Calculated properties

Q: What does rev-vdW-DF2 give for COOH_ads on iridium (111)?
A: The q_ads (Bader) is -0.24 e, the adsorbate-induced work function change, one adsorbate per 1.03 nm² is -0.10 eV and the harmonic ν_max of the adsorbate is 3569 cm^-1.

Task: estimate the r²SCAN+rVV10 result for C2H4 adsorption on chlorinated rutile-phase TiO2(110) (2.6 Cl_t and 2.6 Cl_br per nm²) (adsorbed without dissociation, 0.87/nm²).
Answer: adsorbate net charge from Bader analysis 0.05 e and adsorbate-induced shift of the vacuum level -0.16 eV

Q: What does r²SCAN+rVV10 give for W(NtBu)2(NMe2)2 adsorbed on α-cristobalite SiO2(101) with 4.9 single silanols per nm² (adsorbed without dissociation, 0.61/nm²)?
A: The adsorbate net charge from Bader analysis is 0.12 e and the adsorbate-induced shift of the vacuum level is -0.86 eV.

Q: What does r²SCAN+rVV10 give for BCl3 on β-Si3N4(0001) with surface coverages of 6.0 OH/nm² and 6.0 NH/nm² (adsorbed without dissociation, 0.67/nm²) (remark: the surface is metastable, as it has a lower form; a bond of the surface opens)?
A: The adsorbate net charge from Bader analysis is 0.01 e and the adsorbate-induced shift of the vacuum level is 0.67 eV.

Q: What does rev-vdW-DF2 give for PF adsorbed on Ru/Si-terminated CsCl-type RuSi(110)?
A: The q_ads (Bader) is -0.51 e, the adsorbate-induced work function change, one adsorbate per 0.97 nm² is 0.14 eV and the harmonic ν_max of the adsorbate is 782 cm^-1.

Q: What does r²SCAN+rVV10 give for HexSH adsorbed on Mo(110), with half a layer of O in threefold hollows (2×1) (coverage 0.89 per nm², intact) (remark: at best metastable, as a reacted form is lower in r2SCAN+rVV10)?
A: The adsorbate net charge from Bader analysis is 0.03 e and the change in surface work function due to the adsorbate is -1.20 eV.

Task: estimate the rev-vdW-DF2 result for CHC_ads on ruthenium (10-11).
Answer: q_ads (Bader) -0.78 e, adsorbate-induced work function change, one adsorbate per 0.93 nm² -0.23 eV and harmonic ν_max of the adsorbate 3079 cm^-1

Task: estimate the r²SCAN+rVV10 result for HI on a Si(100)-(2×1) slab whose dimers each hold one OH and one H, with all OH on the same side of the row (adsorbed without dissociation, 0.85/nm²) (remark: at best metastable, as a reacted form is lower in r2SCAN+rVV10).
Answer: adsorbate net charge from Bader analysis 0.04 e and adsorbate-induced shift of the vacuum level 0.01 eV

Q: What does r²SCAN+rVV10 give for O2 on the TiN(111) surface with a full monolayer of O substituting for the next N layer (adsorbed without dissociation, 1.08/nm²) (remark: an idealized termination; at best metastable, as a reacted form is lower in r2SCAN+rVV10; a bond of the surface opens)?
A: The adsorbate net charge from Bader analysis is -0.93 e, the change in surface work function due to the adsorbate is 0.52 eV and the adsorbate magnetic moment, Hirshfeld spin analysis, magnitude is 0.00 μB.

Task: estimate the rev-vdW-DF2 result for Ta(cyclo[CCHCHCHCH]) adsorbed on N-terminated ε-TaN(10-11).
Answer: q_ads (Bader) 0.29 e, adsorbate-induced work function change, one adsorbate per 1.12 nm² -0.49 eV and harmonic ν_max of the adsorbate 3139 cm^-1

Task: estimate the rev-vdW-DF2 result for B2/NiAl(110) with mixed Al/Ni termination (remark: the surface itself rearranges).
Answer: q_ads (Bader) -2.00 e, adsorbate-induced work function change, one adsorbate per 0.94 nm² -0.26 eV and harmonic ν_max of the adsorbate 890 cm^-1

Task: estimate the rev-vdW-DF2 result for Rh(Me-amd)(CO) adsorbed on Rh(111) (Me-amd: N,N'-dimethylacetamidinate).
Answer: q_ads (Bader) -0.31 e, adsorbate-induced work function change, one adsorbate per 1.01 nm² -1.34 eV and harmonic ν_max of the adsorbate 3064 cm^-1

Task: estimate the r²SCAN+rVV10 result for AlMe3 adsorbed on hydroxylated rutile SnO2(110), with 4.7 terminal OH and 4.7 bridging OH per nm² (adsorbed without dissociation, 0.78/nm²) (remark: at best metastable, as a reacted form is lower in r2SCAN+rVV10).
Answer: adsorbate net charge from Bader analysis 0.05 e and adsorbate-induced shift of the vacuum level 0.60 eV

Task: estimate the r²SCAN+rVV10 result for MoF6 adsorbed on amorphous Al2O3 with 7.2 F per nm² (coverage 0.90 per nm², intact) (remark: one small patch, and a learned potential made the glass; the surface is metastable, as it has a lower form; at best metastable, as a reacted form is lower in r2SCAN+rVV10).
Answer: adsorbate net charge from Bader analysis -0.02 e and adsorbate-induced shift of the vacuum level -0.89 eV

Q: What does r²SCAN+rVV10 give for NF3 on the monoclinic HfO2(-111) facet, hydroxylated with 2.3 terminal and 2.3 bridging OH per nm² and carrying 2.3 H2O per nm² (adsorbed without dissociation, 0.76/nm²) (remark: at best metastable, as a reacted form is lower in r2SCAN+rVV10)?
A: The adsorbate net charge from Bader analysis is -0.01 e and the adsorbate-induced shift of the vacuum level is -0.09 eV.

Q: What does rev-vdW-DF2 give for Co(CH3)Cl_ads on cobalt (0001)?
A: The q_ads (Bader) is -0.42 e, the adsorbate-induced work function change, one adsorbate per 0.85 nm² is -0.36 eV and the harmonic ν_max of the adsorbate is 2979 cm^-1.

Task: estimate the r²SCAN+rVV10 result for SiCl4 on a hydroxylated hexagonal La2O3(0001) slab with 10.0 surface OH per nm² (adsorbed without dissociation, 0.83/nm²) (remark: one of several forms of this termination; the surface is metastable, as it has a lower form; at best metastable, as a reacted form is lower in r2SCAN+rVV10; a bond of the surface opens).
Answer: adsorbate net charge from Bader analysis -0.05 e and adsorbate-induced shift of the vacuum level 1.24 eV

Q: What does rev-vdW-DF2 give for SiCl2SiCl3(ads) on TiSi2(111) (C54 phase, Si termination) with a precoverage of 8.8 Si/nm² (in-plane cell area 1.36 nm²)?
A: The q_ads (Bader) is -0.13 e, the ΔΦ (after minus before adsorption) is 0.06 eV and the harmonic ν_max of the adsorbate is 577 cm^-1.

Task: estimate the rev-vdW-DF2 result for AlH(CH3) on Al-terminated θ-CuAl2(001) with 21.9 preadsorbed Cu atoms per nm² (in-plane cell area 1.46 nm²) (remark: the surface itself rearranges; a bond is so stretched that an adsorbate may be little more than its pieces; the layer rearranges into a lower form than its reference; an adsorbed state may be short-lived; the layer has a lower arrangement that the search missed; the layer is metastable).
Answer: q_ads (Bader) 0.66 e, ΔΦ (after minus before adsorption) -0.01 eV and harmonic ν_max of the adsorbate 3018 cm^-1

Task: estimate the rev-vdW-DF2 result for CH3CH2CHC adspecies on the Si termination of CoSi2(111).
Answer: q_ads (Bader) -0.87 e, adsorbate-induced work function change, one adsorbate per 1.12 nm² -0.41 eV and harmonic ν_max of the adsorbate 3011 cm^-1

Task: estimate the r²SCAN+rVV10 result for NH2 adsorbed on bare InP(110) (coverage 0.68 per nm², intact).
Answer: adsorbate net charge from Bader analysis -0.67 e, adsorbate-induced shift of the vacuum level -0.30 eV and adsorbate magnetic moment, Hirshfeld spin analysis, magnitude 0.01 μB

Q: What does r²SCAN+rVV10 give for HF adsorbed on Cl-terminated Ge(100)-(2×1) with one Cl per dimer atom (adsorbed without dissociation, 0.78/nm²)?
A: The adsorbate net charge from Bader analysis is -0.06 e and the adsorbate-induced shift of the vacuum level is -0.11 eV.

Q: What does r²SCAN+rVV10 give for HF adsorbed on bare Ag(111) (coverage 0.87 per nm², intact)?
A: The adsorbate net charge from Bader analysis is -0.06 e and the change in surface work function due to the adsorbate is 0.27 eV.

Q: What does r²SCAN+rVV10 give for TiBr4 adsorbed on a free monolayer of MoS2 (coverage 0.72 per nm², intact)?
A: The adsorbate net charge from Bader analysis is 0.01 e and the adsorbate-induced shift of the vacuum level is -0.03 eV.